Simulation summary

Calculations on ZnTiW(PO4)3 [R3c] with r²SCAN+U shifted to the HSE06 gap yield a n(0) of 2.22, an ion-clamped dielectric constant of 4.91, an optical constant n at 589 nm of 1.80, a long-wavelength refractive-index anisotropy of 0.485, a birefringence at a wavelength of 589 nm of 0.216 and a direct-transition absorption onset at α = 1 × 10⁴ cm⁻¹ of 0.58 eV.